Simulation summary

compound, system, functional, remark, 0/-1 CTL referenced to the VBM of amorphous Al2O3 [eV]
interstitial H near the interface of amorphous Al2O3 on amorphous SiO2, "2.5 Å into the amorphous Al2O3 from interface 2, bonded to 1 O at charge +1, bonded to 2 Al at charge -1", TASK, one site in one model; a metastable level in HSE06; the same calculation in HSE06 missed its lab check, 1.00